Computed values

ferroelectric orthorhombic HfO2, C–Sr defect pair (C_{O}–Sr_{Hf}), ground-state configuration in each charge state
functional: DD-r²SCAN
remark: the supercell may bias an open shell's anisotropy; not checked against measurements
lowest diagonal component of the elastic dipole tensor in its principal axes, for charge state +1 and a Fermi level at the valence band edge (positive if it swells the crystal): 16.0 eV
P_2 (principal elastic dipole components ordered P_1 ≤ P_2 ≤ P_3, positive = expansive), q = +1, E_F = E_VBM: 20.4 eV
highest elastic dipole principal value for the defect with charge +1, Fermi level at the top of the valence band (expansion positive): 29.8 eV

theta-Al2O3, N–N defect pair (N_{O}–N_{O}), ground-state configuration in each charge state
functional: DFT (r2SCAN)
remark: the pair may not be bound; not checked against measurements
lowest diagonal component of the elastic dipole tensor in its principal axes, for charge state -2 and a Fermi level at the valence band edge (positive if it swells the crystal): 7.7 eV
P_2 (principal elastic dipole components ordered P_1 ≤ P_2 ≤ P_3, positive = expansive), q = -2, E_F = E_VBM: 10.2 eV
highest elastic dipole principal value for the defect with charge -2, Fermi level at the top of the valence band (expansion positive): 11.4 eV

α-quartz GeO2 (P3_121, #152), K interstitial defect (K_{i}), in the lowest-energy configuration along its migration path
functional: DFT (PBEsol)
remark: not checked against measurements
lowest diagonal component of the elastic dipole tensor in its principal axes, for charge state +1 and a Fermi level at the valence band edge (positive if it swells the crystal): 2.1 eV
P_2 (principal elastic dipole components ordered P_1 ≤ P_2 ≤ P_3, positive = expansive), q = +1, E_F = E_VBM: 5.2 eV
highest elastic dipole principal value for the defect with charge +1, Fermi level at the top of the valence band (expansion positive): 13.7 eV

4H-SiC (P63mc), Be on Si's site next to interstitial O, in its lowest form at each charge
functional: DD-r²SCAN
remark: not checked against measurements
lowest diagonal component of the elastic dipole tensor in its principal axes, for charge state -1 and a Fermi level at the valence band edge (positive if it swells the crystal): 4.6 eV
P_2 (principal elastic dipole components ordered P_1 ≤ P_2 ≤ P_3, positive = expansive), q = -1, E_F = E_VBM: 6.4 eV
highest elastic dipole principal value for the defect with charge -1, Fermi level at the top of the valence band (expansion positive): 26.0 eV

quartz (O2Si) (P3_221, #154), Sn–Cu defect pair (Sn_{Si}–Cu_{i}), ground-state configuration in each charge state
functional: HSEsol
remark: not checked against measurements
lowest diagonal component of the elastic dipole tensor in its principal axes, for charge state +1 and a Fermi level at the valence band edge (positive if it swells the crystal): 0.8 eV
P_2 (principal elastic dipole components ordered P_1 ≤ P_2 ≤ P_3, positive = expansive), q = +1, E_F = E_VBM: 2.5 eV
highest elastic dipole principal value for the defect with charge +1, Fermi level at the top of the valence band (expansion positive): 8.9 eV

cubic BN, F–vacancy defect pair (F_{N}–V_{N}), in the lowest-energy configuration along its migration path
functional: hybrid DFT (HSE06)
remark: the pair may not be bound; a rival form or path lies close; not checked against measurements
lowest diagonal component of the elastic dipole tensor in its principal axes, for charge state +3 and a Fermi level at the valence band edge (positive if it swells the crystal): 8.6 eV
P_2 (principal elastic dipole components ordered P_1 ≤ P_2 ≤ P_3, positive = expansive), q = +3, E_F = E_VBM: 9.4 eV
highest elastic dipole principal value for the defect with charge +3, Fermi level at the top of the valence band (expansion positive): 10.0 eV

monoclinic Ga2O3, Be–Zn defect pair (Be_{Ga}–Zn_{Ga}), ground-state configuration in each charge state
functional: DFT (r2SCAN)
remark: the pair may not be bound; not checked against measurements
lowest diagonal component of the elastic dipole tensor in its principal axes, for charge state -2 and a Fermi level at the valence band edge (positive if it swells the crystal): -4.0 eV
P_2 (principal elastic dipole components ordered P_1 ≤ P_2 ≤ P_3, positive = expansive), q = -2, E_F = E_VBM: -3.6 eV
highest elastic dipole principal value for the defect with charge -2, Fermi level at the top of the valence band (expansion positive): -1.2 eV